Simulation summary

CrMo2WN4 in P-6m2
functional: BEEF-vdW
remark: doubtful: it includes the strain energy of another functional's geometry
E_form: -0.29 eV/atom

Y4Al3Zn3 in Amm2
functional: r2SCAN+SOC
near-Fermi-level density of states (DOS, window half-width ≈ 0.4 eV): 0.634 states/eV per atom

Pd6Y2P3 in P31m, Ta on the Y site, substituted fraction x = 1/6
functional: r²SCAN
length of lattice vector a: 7.190 Å
cell length c: 4.170 Å
mean distance between the dopant and its 15 nearest neighbours: 3.148 Å
relative variation of the volume per atom: -0.437 %

CaSiN2 in I-42d, neutral Ca vacancy, 64-atom cell
functional: r2SCAN+D4
net spin magnetisation per cell: 2 Bohr magnetons
highest spin magnetic moment among all atomic sites: 0.154 Bohr magnetons

ZrTe in P4/nmm, atomically thin sheet, 2 monolayers
functional: HSE06+D3(BJ)
work function φ: 3.60 eV

CuPtTe4 in P2/m
functional: r2SCAN+SOC
near-Fermi-level density of states (DOS, window half-width ≈ 0.4 eV): 0.489 states/eV per atom

MgBa3O in Pm-3m, Li on the Mg site, substituted fraction x = 1/8
functional: PBEsol
near-Fermi-level density of states (DOS, window half-width ≈ 0.4 eV): 0.947 states/eV per atom

Cu4PdMg5 in P4/mmm, (110) surface plane, 8.8 Å thick film
functional: r2SCAN+SOC
remark: doubtful: it includes the strain energy of another functional's geometry
surface energy σ: 1.10 J m⁻²

Sc2CS in P6_3/mmc, (11-20) surface plane, 8.5 Å thick film
functional: rev-vdW-DF2
electron affinity χ: 4.07 eV

NiS2 in Pnnm, (100) surface plane, 4.5 Å thick film
functional: HSE06
work function φ: 4.88 eV

Cd4HgS4Se in R3m, (11-20) surface, 4.2 Å film
functional: N12
calculated minimum direct energy gap: 2.032 eV

hexagonal close-packed Sn, (11-20) surface plane, 8.4 Å thick film
functional: rVV10
remark: doubtful
near-Fermi-level density of states (DOS, window half-width ≈ 0.2 eV): 0.494 states/eV per atom

NbMoSe4, sheet
functional: r²SCAN
work function φ: 5.64 eV

Cr3Si-type AlNb3, Cr on the Nb site, substituted fraction x = 1/24
functional: PBEsol
substitution energy: 0.61 eV

Ta5Nb3 in P4/mmm, (110) surface, 4.6 Å film
functional: PBEsol
work function φ: 4.61 eV

FeIrPt6 in I4/mmm, (100) surface, 9.6 Å film
functional: HISS
calculated energy gap: 0.00 eV

NiTiGeSi in Pmn2_1
functional: r²SCAN
length of lattice vector a: 3.824 Å
b lattice parameter: 5.639 Å
cell length c: 5.050 Å
ρ: 6.322 g/cc
⟨dNN⟩: 2.415 Å
shortest interatomic contact: 2.328 Å

Zn3Zr2 in P4/mbm, (100) surface plane, 12.9 Å thick film
functional: r²SCAN
work function φ: 3.29 eV

Sc2In3AlN6 in P2/m, Ge substituting for In (site 1 of 2), 1 in 6
functional: BEEF-vdW
substitution energy: 0.54 eV

Ti4GeN2 in Cmcm, Zr substituting for Ti (14-fold site), 1 in 24
functional: r²SCAN
substitution energy: 0.41 eV

Ir3V in P6_3/mmc, (10-10) surface plane, 9.4 Å thick film
functional: r²SCAN
calculated energy gap: 0.00 eV

InNa4Br5 in I4/m, (100) surface plane, 14.4 Å thick film
functional: sX-LDA
calculated energy gap: 2.50 eV

RhCu3Al6 in P3m1
functional: PBEsol
compression modulus: 125 GPa

Sn2GeSiO8 in P2/m
functional: PBEsol
electron effective mass: 0.23 m_e

Mg2Cd5HgTe8 in Cm, Sb substituting for Te (site 4 of 6), 12.5% Sb
functional: optB88-vdW
calculated widest DOS gap near the Fermi level EF: 0.714 eV
calculated energy gap between occupied and unoccupied states: 0.000 eV

orthorhombic Pt3Si, Sn on the Si site, substituted fraction x = 1/8
functional: SevenNet-0 (machine-learned potential)
remark: doubtful: it relaxed to a cell whose proportions differ from the given one's by over 8%
substitution energy: 1.07 eV

SnInAg in F-43m, Cd on the In site, substituted fraction x = 1/8
functional: HSE06
remark: doubtful
near-Fermi-level density of states (DOS, window half-width ≈ 0.4 eV): 0.326 states/eV per atom

Pd4VTi in C2/m
functional: SevenNet-0 (machine-learned potential)
average volume per atom: 15.1 Å³/atom

Hf2PSe2 in R-3m, atomically thin sheet, 2 monolayers
functional: LDA
remark: doubtful
work function φ: 5.51 eV

Ti6CuZn in P4/mmm, neutral N interstitial, 32-atom cell, from the pure elements
functional: r²SCAN
formation energy E_f: -2.80 eV

AgFe5Ge2 in Pn-3m, well-separated dopants
functional: optB86b-vdW
near-Fermi-level density of states (DOS, window half-width ≈ 0.4 eV): 0.800 states/eV per atom
degree of spin polarisation around EF: -36.23 %
net spin magnetisation per cell: 21.68 Bohr magnetons
highest spin magnetic moment among all atomic sites: 2.574 Bohr magnetons

Hf6ZrCN6 in R3m, neutral N vacancy (site 6 of 6), 42-atom cell
functional: r²SCAN
near-Fermi-level density of states (DOS, window half-width ≈ 0.4 eV): 0.279 states/eV per atom